Simulation summary

When Bi3Ge4ScTe10 (space group Pm, monoclinic) (+1.5% biaxial strain in the (001) plane) is calculated with DFT (r2SCAN), the longest distance from Bi to its first shell of neighbours is 3.619 Å and the strain normal to the (001) plane is -0.711 %.

We ran DFT-PBEsol on CuNi3Sn2Bi (space group Cm) (-2% uniaxial strain along [001]) and found that its longest distance from Bi to its first shell of neighbours is 2.840 Å and its mean transverse strain is 0.775 %.

We ran PBE+D3(BJ) on Bi2Sb2Se3Te3 (space group Cm, monoclinic) (+1.5% biaxial strain in the (001) plane) and found that its longest distance from Bi to its first shell of neighbours is 3.207 Å and its strain normal to the (001) plane is -1.315 %.

We ran DFT-PBEsol on ε-bismuth oxide (-0.5% biaxial strain in the (100) plane) and found that its longest distance from Bi to its first shell of neighbours is 2.509 Å and its strain normal to the (100) plane is 0.563 %.

When BiCl2CuS (space group Cmcm, orthorhombic) (-1% uniaxial strain along [010]) is calculated with DFT-PBE, the longest distance from Bi to its first shell of neighbours is 3.219 Å and the mean transverse strain is 0.247 %.

When the Ni-Ga-Bi compound Ni2GaBi (space group Pmn2_1, orthorhombic) (-0.75% uniaxial strain along [001]) is calculated with DFT-PBE, the longest distance from Bi to its first shell of neighbours is 3.435 Å and the mean transverse strain is 0.302 %.

When Bi2CoAlO6 (bismuth cobalt aluminum oxide) (space group Pmm2, orthorhombic) (-1.6% biaxial strain in the (001) plane) is calculated with rev-vdW-DF2 (remark: not the ground state), the longest distance from Bi to its first shell of neighbours is 2.321 Å and the strain normal to the (001) plane is 1.758 %.

When bismuth antimonate (BiSbO4) (space group Cmmm, orthorhombic) (-1.6% biaxial strain in the (001) plane) is calculated with DFT-PBEsol, the longest distance from Bi to its first shell of neighbours is 2.349 Å and the strain normal to the (001) plane is 1.270 %.

We ran DFT (r2SCAN) on the Ag-In-Bi compound AgInBi (space group Imm2, orthorhombic) (-2% uniaxial strain along [010]) and found that its longest distance from Bi to its first shell of neighbours is 3.627 Å and its mean transverse strain is 0.772 %.

We ran DFT-PBE on In3PAsBi (space group Pm) (+1.6% biaxial strain in the (001) plane) and found that its longest distance from Bi to its first shell of neighbours is 2.915 Å and its strain normal to the (001) plane is -0.939 %.

When bismuth indate (BiInO3) (space group Pnma, orthorhombic) (+2% biaxial strain in the (001) plane) is calculated with DFT-PBE, the longest distance from Bi to its first shell of neighbours is 2.289 Å and the strain normal to the (001) plane is -1.816 %.

When the Ag-In-Bi compound AgInBi2 (space group Immm, orthorhombic) (+1% biaxial strain in the (001) plane) is calculated with DFT-PBE, the longest distance from Bi to its first shell of neighbours is 3.576 Å and the strain normal to the (001) plane is -1.427 %.